Simulation summary

Formula  Symmetry  System  observed  Method  Remark  Energy of formation [eV/atom]
Rb3TaO8  I-42m, tetragonal  -  -  DFT-LDA  -  -1.74
MgNb3  Fm-3m, cubic  -  -  DFT (PBEsol)  -  0.30
SiO2  C2  -  SiO2 (alpha, P3121): formation enthalpy -910.94 kJ/mol (298 K)  DFT (PBE)  -  -2.77
LiAgO  I4/mmm, tetragonal  started as I-4m2  -  SevenNet-0 (machine-learned potential)  -  -1.04
YAlO3  R32  -  YAlO3 (perovskite, Pnma): formation enthalpy -1813.4 kJ/mol (298 K)  DFT (PBE)  -  -3.11
TaZrV2Si4  Pmm2  -  -  DFT (PBEsol)  -  -0.38
HfVN2  Ama2, orthorhombic  -  -  r2SCAN meta-GGA  doubtful: it includes the strain energy of another functional's geometry  -1.46
WFe2 Laves phase  -  -  -  DFT (PBEsol)  doubtful  -0.09